DFT results

With LDA, we obtain for monoclinic Ga2PAs in Cm (+1% biaxial strain in the (010) plane) a strain energy per atom of 2.355 meV/atom and an average in-plane stress (σ_xx + σ_yy)/2 (tensile > 0) of 1.742 GPa.
Calculations on tetragonal Ni3Ag3Sn2 in P4mm (-3.6% biaxial strain in the (001) plane, other dimensions held) with PET-OMat-S (machine-learned potential) (remark: doubtful: it relaxed to a cell whose proportions differ from the given one's by over 8%) yield a strain energy per atom of 32.27 meV/atom and an average in-plane stress (σ_xx + σ_yy)/2 (tensile > 0) of -9.975 GPa.
With GGA-PBEsol, we obtain for Hf2Ti2MoIr3 in I-4m2 (+1% biaxial strain in the (001) plane, other dimensions held) a strain energy per atom of 4.674 meV/atom and an average in-plane stress (σ_xx + σ_yy)/2 (tensile > 0) of 4.928 GPa.
With PET-OMAD-S (machine-learned potential), we obtain for zinc-blende GaSb in F-43m (-2.4% biaxial strain in the (001) plane) a strain energy per atom of 7.657 meV/atom and an average in-plane stress (σ_xx + σ_yy)/2 (tensile > 0) of -1.846 GPa.
With r²SCAN, we obtain for fergusonite LaNbO4 in C2/c (+1.5% shear strain between [100] and [010]) a strain energy per atom of 0.314 meV/atom and a σ_shear of 0.481 GPa.
With GGA-PBEsol, we obtain for orthorhombic Ca3SiO in Imma (+1% uniaxial strain along [010], other dimensions held) a strain energy per atom of 0.688 meV/atom and a σ (uniaxial, tension positive) of 1.253 GPa.
With CHGNet 0.3.0 (machine-learned potential), we obtain for cubic V3Si (-0.5% uniaxial strain along [110]) a strain energy per atom of 0.097 meV/atom and a σ (uniaxial, tension positive) of -0.838 GPa.
Calculations on hexagonal ZnTe in P6_3mc (+2% biaxial strain in the (0001) plane) with AM05 yield a strain energy per atom of 6.694 meV/atom and an average in-plane stress (σ_xx + σ_yy)/2 (tensile > 0) of 1.911 GPa.
Calculations on rhombohedral Mg2HfBiO6 in R3 (+1.2% biaxial strain in the (0001) plane) with PET-MAD-S 1.6 (machine-learned potential) yield a strain energy per atom of 3.136 meV/atom and an average in-plane stress (σ_xx + σ_yy)/2 (tensile > 0) of 3.567 GPa.
With vdW-DF2, we obtain for tetragonal Mg3BN3 in P4/mmm (+1% uniaxial strain along [001]) a strain energy per atom of 0.803 meV/atom and a σ (uniaxial, tension positive) of 2.236 GPa.
Calculations on tetragonal Sc2VAsO8 in I-4 (+1% uniaxial strain along [001]) with r²SCAN yield a strain energy per atom of 0.498 meV/atom and a σ (uniaxial, tension positive) of 1.846 GPa.
With MACE-MPA-0 (machine-learned potential), we obtain for Mn2FePtPd2 in P4mm (+3% uniaxial strain along [110]) (remark: not the ground state) a strain energy per atom of 4.676 meV/atom and a σ (uniaxial, tension positive) of 3.245 GPa.
With Stillinger-Weber (force field), we obtain for trigonal Cd6S2SeTe3 in P3m1 (-0.8% biaxial strain in the (10-10) plane) a strain energy per atom of 1.117 meV/atom and an average in-plane stress (σ_xx + σ_yy)/2 (tensile > 0) of -0.754 GPa.
Calculations on rhombohedral Ga2Al2BAs5 in R3m (-3.6% uniaxial strain along [0001], other dimensions held) with GGA-PBEsol yield a strain energy per atom of 14.87 meV/atom and a σ (uniaxial, tension positive) of -6.407 GPa.
Calculations on orthorhombic Ti3Nb3Ge4 in Amm2 (+2% biaxial strain in the (001) plane, other dimensions held) with SevenNet-l3i5 (machine-learned potential) yield a strain energy per atom of 12.59 meV/atom and an average in-plane stress (σ_xx + σ_yy)/2 (tensile > 0) of 5.821 GPa.
With r²SCAN, we obtain for monoclinic ZnCdHg3S2Te3 in Pm (-0.5% biaxial strain in the (001) plane) a strain energy per atom of 0.421 meV/atom and an average in-plane stress (σ_xx + σ_yy)/2 (tensile > 0) of -0.406 GPa.
With GGA-PBEsol, we obtain for monoclinic YP5 in P2_1/m (+3% uniaxial strain along [100]) a strain energy per atom of 4.558 meV/atom and a σ (uniaxial, tension positive) of 2.555 GPa.
With PET-OMat-S (machine-learned potential), we obtain for monoclinic NbFe2Co8 in C2/m (+1.8% shear strain between [010] and [100]) a strain energy per atom of 1.325 meV/atom and a σ_shear of 2.037 GPa.
Calculations on trigonal AuCuIn2Bi4 in P3m1 (-0.5% biaxial strain in the (0001) plane) with PET-OMat-S (machine-learned potential) yield a strain energy per atom of 0.198 meV/atom and an average in-plane stress (σ_xx + σ_yy)/2 (tensile > 0) of -0.215 GPa.
With rev-vdW-DF2, we obtain for orthorhombic ZrTe5 in Cmcm (+0.75% shear strain between [001] and [010]) a strain energy per atom of 0.010 meV/atom and a σ_shear of 0.012 GPa.
With PET-OMAD-S (machine-learned potential), we obtain for Ta4V6GeSi in P-3m1 (+1% biaxial strain in the (0001) plane) a strain energy per atom of 2.517 meV/atom and an average in-plane stress (σ_xx + σ_yy)/2 (tensile > 0) of 2.716 GPa.
Calculations on rhombohedral Hg5Se4Te in R3m (+3% biaxial strain in the (0001) plane) with r²SCAN yield a strain energy per atom of 13.19 meV/atom and an average in-plane stress (σ_xx + σ_yy)/2 (tensile > 0) of 2.239 GPa.
Calculations on rhombohedral Cd2Zn3S2Te3 in R3m (+2% biaxial strain in the (0001) plane, other dimensions held) with PET-OMat-S+D3(BJ) (machine-learned potential) yield a strain energy per atom of 7.497 meV/atom and an average in-plane stress (σ_xx + σ_yy)/2 (tensile > 0) of 2.114 GPa.
Calculations on rhombohedral W7Co6 in R-3m (+1.2% biaxial strain in the (10-10) plane) with EAM (force field) yield a strain energy per atom of 4.556 meV/atom and an average in-plane stress (σ_xx + σ_yy)/2 (tensile > 0) of 4.241 GPa.